compound  symmetry  system  method  remark  result
LaTiO2S  P4/mmm  -  r2SCAN+rVV10  -  D(E) averaged from about 0.2 eV below to about 0.2 eV above EF 0.371 states/eV per atom
LiCaCu4 intermetallic  Cmmm, orthorhombic  (100) in-plane biaxial strain of +1.5%  AM05  -  D(E) averaged from about 0.2 eV below to about 0.2 eV above EF 0.392 states/eV per atom; E_strain 1.787 meV/atom; mean in-plane normal stress in the tension-positive convention 1.244 GPa
SiC  P-6m2  -  PBE  -  D(E) averaged from about 0.2 eV below to about 0.2 eV above EF 0.292 states/eV per atom; mean Fermi velocity ⟨vF⟩ 10.66 10⁵ m/s; ΔE relative to R3m 1307 meV/atom
LuFePt  Imma  -  PBE  -  D(E) averaged from about 0.2 eV below to about 0.2 eV above EF 0.700 states/eV per atom; spin polarization near the Fermi level -36.84 %; maximum local spin moment 2.428 μB
Pt2AgCu5 intermetallic  Cmmm, orthorhombic  (010) in-plane biaxial strain of -0.75%  PBE  doubtful  D(E) averaged from about 0.2 eV below to about 0.2 eV above EF 0.369 states/eV per atom
Zr4HgGeC2  P-6m2, hexagonal  -  PBE  -  D(E) averaged from about 0.2 eV below to about 0.2 eV above EF 0.471 states/eV per atom
L12 ScAl3  Pm-3m  -  LDA  -  D(E) averaged from about 0.2 eV below to about 0.2 eV above EF 0.344 states/eV per atom; mean Fermi velocity ⟨vF⟩ 6.898 10⁵ m/s
cadmium cobalt oxide CdCoO2  P4/mmm, tetragonal  -  rev-vdW-DF2  -  D(E) averaged from about 0.2 eV below to about 0.2 eV above EF 0.826 states/eV per atom; mean Fermi velocity ⟨vF⟩ 2.454 10⁵ m/s; spin polarization near the Fermi level -73.87 %; maximum local spin moment 1.503 μB
Ba2CuTeO6  I4/mmm, tetragonal  (110) in-plane biaxial strain of +3%, no out-of-plane cell relaxation  PBEsol  doubtful  D(E) averaged from about 0.2 eV below to about 0.2 eV above EF 0.234 states/eV per atom; spin polarization near the Fermi level -50.94 %; E_strain 15.73 meV/atom
Zn3SSe2  P-3m1, trigonal  external pressure of 3 GPa  LDA  -  D(E) averaged from about 0.2 eV below to about 0.2 eV above EF 0.246 states/eV per atom
MnPtPdNi intermetallic  Pmmm, orthorhombic  at the lattice parameters of MnCoPdNi  LDA  -  D(E) averaged from about 0.2 eV below to about 0.2 eV above EF 1.023 states/eV per atom; mean Fermi velocity ⟨vF⟩ 2.815 10⁵ m/s; spin polarization near the Fermi level 18.90 %; maximum local spin moment 3.204 μB
NaBa3N  P63/mmc  -2% biaxial strain in the (10-10) plane  LDA  -  D(E) averaged from about 0.2 eV below to about 0.2 eV above EF 0.639 states/eV per atom; E_strain 2.682 meV/atom; mean in-plane normal stress in the tension-positive convention -0.643 GPa